Calculated properties

Formula; Space group; Functional; Remark; net spin moment [μB/atom]
Sn5Se7; C2/m; r²SCAN; -; 0.0
GaN; -; r2SCANh; -; 0.0
Sr3Au2; R-3; r²SCAN; -; 0.0
Ni2YB2; C2/c; r²SCAN; -; 0.0
SnBrF; P4/nmm; rev-vdW-DF2; -; 0.0
wurtzite-stannite ZnAg2SiS4; -; HSE06; -; 0.0
Ba3SrLa8F32; P1; PBE0; -; 0.0
ZnPt7Sr2P3; I-4m2; r²SCAN; -; 0.0
YB3O6; C2; r²SCAN; -; 0.0
TiHf15O32; Cm; r²SCAN; -; 0.0
AuTeSe; P2/c; r2SCAN+rVV10; -; 0.0
Ag8Ge3SiSe4S8; Cm; r2SCANh; -; 0.0
InCd2CuS4; I-42m; r2SCAN+rVV10; -; 0.0
Fe5Si; P-3m1; r²SCAN; -; 2.1
Hf11N12; P-1; PBEsol; -; 0.0
Zn4SeS3; P-43m; r2SCAN+rVV10; -; 0.0
Nb6Zr6C11; C2/m; r²SCAN; -; 0.0
Rh3Ti2Ca; P4/mmm; PBEsol; -; 0.0
Zr3S; Cmcm; r2SCAN+rVV10; -; 0.0
AgNiY; Cmcm; r²SCAN; -; 0.0
Ag3SiTe4; I-42m; r²SCAN; -; 0.0
Cs2LiAsO4; Cmc21; r²SCAN; -; 0.0
ZnNi6Mn; P4/mmm; r²SCAN; -; 0.8
PdK2Se2; Immm; r²SCAN; -; 0.0
InSbTe; P21/m; r²SCAN; -; 0.0
Sc2CoAgSn2; P21/m; r2SCAN+rVV10; the magnetic order is undecided; 0.0
Ga4CoTbGe; P4/mmm; r²SCAN; 4f moments left out; 0.0
SnSc8Sb5; I-4; r2SCAN+rVV10; -; 0.4
IrNiCl6; C2; r2SCAN+rVV10; -; 0.1
AgCd2AlS4; Pmn21; HSE06; -; 0.0
Zn2TeS; P-4m2; r2SCAN+rVV10; -; 0.0
Pd3Ge; I4/mcm; r²SCAN; -; 0.0